First-principles data

YRh$_2$PtB (P4/mmm)
functional: SCAN
E$_{form}$: -0.96 eV/atom